{"formula": "LaLuO3", "sg": "P3m1", "case": "+1.5% biaxial strain in the (0001) plane", "xc": "PBE", "strain normal to the (0001) plane [%]": -1.863}
{"formula": "SiP2O7", "sg": "P63/m", "case": "+2% biaxial strain in the (0001) plane", "xc": "PBEsol", "strain normal to the (0001) plane [%]": -0.540}
{"formula": "ScInGa2O6", "sg": "R3", "case": "+1.5% biaxial strain in the (0001) plane", "xc": "PBE", "strain normal to the (0001) plane [%]": -1.198}
{"formula": "HfSiC2", "sg": "P63mc", "case": "+1% biaxial strain in the (0001) plane", "xc": "PBE", "strain normal to the (0001) plane [%]": -0.519}
{"formula": "CdHgZnTe3", "sg": "P3m1", "case": "-1.2% biaxial strain in the (0001) plane", "xc": "PBEsol", "strain normal to the (0001) plane [%]": 0.932}
{"formula": "Mo4S5SeTe2", "sg": "P3m1", "case": "-4.5% biaxial strain in the (0001) plane", "xc": "rev-vdW-DF2", "strain normal to the (0001) plane [%]": 2.210}
{"formula": "ordered Ge0.25Si0.75C", "sg": "P3m1", "case": "-0.5% biaxial strain in the (0001) plane", "xc": "PBEsol", "strain normal to the (0001) plane [%]": 0.113}
{"formula": "wurtzite BP", "sg": "P63mc", "case": "-2% biaxial strain in the (0001) plane", "xc": "PBE", "strain normal to the (0001) plane [%]": 0.232}
{"formula": "Hf2SSe3", "sg": "P3m1", "case": "-1.5% biaxial strain in the (0001) plane", "xc": "PBE+D3(BJ)", "strain normal to the (0001) plane [%]": 0.554}
{"formula": "MoSSe", "sg": "P-6m2", "case": "+0.8% biaxial strain in the (0001) plane", "xc": "PBE+D3(BJ)", "strain normal to the (0001) plane [%]": -0.288}
{"formula": "WSiC2", "sg": "P3m1", "case": "+1.5% biaxial strain in the (0001) plane", "xc": "PBEsol", "strain normal to the (0001) plane [%]": -0.892}
{"formula": "PbSiN2", "sg": "P3m1", "case": "+0.5% biaxial strain in the (0001) plane", "xc": "PBE+D3(BJ)", "strain normal to the (0001) plane [%]": -0.087}
{"formula": "TaVN2", "sg": "P-6", "case": "-2% biaxial strain in the (0001) plane", "xc": "PBE", "strain normal to the (0001) plane [%]": 0.990}
{"formula": "NiAs-type MoN", "sg": "P63/mmc", "case": "-1% biaxial strain in the (0001) plane", "xc": "PBEsol", "strain normal to the (0001) plane [%]": 0.568}
{"formula": "LiNbO3-type NiTiO3", "case": "-1% biaxial strain in the (0001) plane", "xc": "r2SCAN", "strain normal to the (0001) plane [%]": 0.952}
{"formula": "ScCu2GaO4", "sg": "P-3m1", "case": "+3% biaxial strain in the (0001) plane", "xc": "PBE", "strain normal to the (0001) plane [%]": -1.422}
{"formula": "Fe2PdMn", "sg": "P3m1", "case": "+1% biaxial strain in the (0001) plane", "xc": "PBEsol", "remark": "not the ground state; doubtful", "strain normal to the (0001) plane [%]": -0.550}
{"formula": "ordered InSe0.5S0.5", "sg": "R3m", "case": "+1.5% biaxial strain in the (0001) plane", "xc": "PBE+D3(BJ)", "strain normal to the (0001) plane [%]": -1.285}
{"formula": "D019 Fe3Sn", "case": "+1% biaxial strain in the (0001) plane", "xc": "PBE", "strain normal to the (0001) plane [%]": -0.709}
{"formula": "Hg6S2Se3Te", "sg": "P3m1", "case": "+2% biaxial strain in the (0001) plane", "xc": "r2SCAN", "strain normal to the (0001) plane [%]": -1.696}
{"formula": "alpha-quartz SiO2", "sg": "P3121", "case": "-1% biaxial strain in the (0001) plane", "xc": "PBE", "strain normal to the (0001) plane [%]": 0.178}
{"formula": "Ga3ScAl2N6", "sg": "P31m", "case": "+0.5% biaxial strain in the (0001) plane", "xc": "PBEsol", "strain normal to the (0001) plane [%]": -0.374}
{"formula": "Mo3ReS6Se2", "sg": "P3m1", "case": "+4.5% biaxial strain in the (0001) plane", "xc": "PBE+D3(BJ)", "strain normal to the (0001) plane [%]": -2.323}
{"formula": "ordered Sn0.25Si0.25Ge0.5", "sg": "P3m1", "case": "-0.8% biaxial strain in the (0001) plane", "xc": "PBE", "strain normal to the (0001) plane [%]": 0.312}
{"formula": "Mo4S5Se3", "sg": "P3m1", "case": "-1% biaxial strain in the (0001) plane", "xc": "rev-vdW-DF2", "strain normal to the (0001) plane [%]": 0.438}
{"formula": "ordered Ga0.8In0.2N", "sg": "R-3m", "case": "-0.5% biaxial strain in the (0001) plane", "xc": "PBEsol", "strain normal to the (0001) plane [%]": 0.196}
{"formula": "VGe2Sb", "sg": "R3m", "case": "-0.8% biaxial strain in the (0001) plane", "xc": "PBEsol", "strain normal to the (0001) plane [%]": 0.622}
{"formula": "ZrS2", "sg": "P-3m1", "case": "-2.25% biaxial strain in the (0001) plane", "xc": "PBE+D3(BJ)", "strain normal to the (0001) plane [%]": 0.806}
{"formula": "Rh3Pb2S2", "sg": "R-3m", "case": "-2% biaxial strain in the (0001) plane", "xc": "PBEsol", "strain normal to the (0001) plane [%]": 1.628}
{"formula": "B2NSb", "sg": "P3m1", "case": "+2% biaxial strain in the (0001) plane", "xc": "PBE", "strain normal to the (0001) plane [%]": -0.610}
{"formula": "Fe3Co10Pt", "sg": "P3m1", "case": "+2% biaxial strain in the (0001) plane", "xc": "PBEsol", "strain normal to the (0001) plane [%]": -1.328}
{"formula": "1T-NbSe2", "case": "-3% biaxial strain in the (0001) plane", "xc": "PBE+D3(BJ)", "strain normal to the (0001) plane [%]": 1.726}